[DFT-PBEsol] CsYLuBr7 in Amm2: incompressibility = 30 GPa
[MACE-MPA-0+D3(BJ) (machine-learned potential)] ordered Si₀.₂₅Ge₀.₇₅S₂ in I4̄2m, no. 121: incompressibility = 21 GPa
[PET-OMAD-S (machine-learned potential)] Y₂Rh₄AlGe₃ in P4̄m2, no. 115: incompressibility = 142 GPa
[MACE-MPA-0 (machine-learned potential)] BaCa2Mg9 in R-3m: incompressibility = 27 GPa
[SevenNet-0 (machine-learned potential)] Ba₂SrSb₂ in P3̄m1, no. 164: incompressibility = 23 GPa
[MACE-MPA-0 (machine-learned potential)] Re₃CdGe₂ in P6/mmm, no. 191: incompressibility = 151 GPa
[DFT-PBEsol] Zr₂Mo₂C₃ in R3m, no. 160: incompressibility = 229 GPa
[SevenNet-0 (machine-learned potential)] Rb4KH5 in R-3m: incompressibility = 15 GPa
[SevenNet-0 (machine-learned potential)] Sc₂In₃ in P4/m, no. 83: incompressibility = 66 GPa
[DFT-r2SCAN] Zn₃Al₅ in R3̄m, no. 166: incompressibility = 89 GPa
[PET-OMat-S (machine-learned potential)] IrRhNi₂Al₄ in P4/mmm, no. 123: incompressibility = 181 GPa
[EAM (force field)] Ti₈CuNi₂Pt in I4/mmm, no. 139: incompressibility = 120 GPa
[DFT-PBEsol] TiCoAgAl in P4mm, no. 99: incompressibility = 145 GPa
[Stillinger-Weber (force field)] CdHg4SeTe4 in Imm2: incompressibility = 44 GPa
[DFT-PBEsol] Ta₅Mo₄ in I4/mmm, no. 139: incompressibility = 239 GPa
[SevenNet-0 (machine-learned potential)] CaBi₂F₈ in I4/mmm, no. 139: incompressibility = 69 GPa